SnSe, sheet / HSE06@PBE / electron affinity χ: 3.20 eV